Simulation summary

The band of the O-H stretch of OH bonded to Si (one mode per cell) at the reacting site after the step Hf-O-H* + TiCl4 → Hf-O-TiCl3* + HCl (earlier: HfCl4 binds at O-H and loses Cl as HCl, then H2O replaces the grafted group's Cl with OH, releasing HCl (three times)) on α-cristobalite SiO2(101) with 4.9 single silanols per nm² (1.6 nm² cell) was studied in rev-vdW-DF2 (remark: such values missed their lab check in r2SCAN+rVV10; the product may have lower forms), where its harmonic wavenumber equals 3671 cm⁻¹.